Calculated properties

Q: What does r²SCAN give for a P interstitial in Pt3NiSi4 in P21/m, monoclinic (remark: with the framework broken)?
A: The binding energy of one added P atom is -2.67 eV.

Q: What does r²SCAN+rVV10 give for the (11-23) surface of Cs6K7 in P63/mmc?
A: The surface energy is 0.13 J/m².

Q: What does HSE06 give for Al2CO in P63mc, hexagonal?
A: The computed least direct gap is 2.49 eV.

Q: What does r²SCANh give for NiY2F8 in C2/m, monoclinic?
A: The band gap by r2SCANh is 5.36 eV and the excess of the least direct gap over the band gap by r2SCANh is 0.00 eV.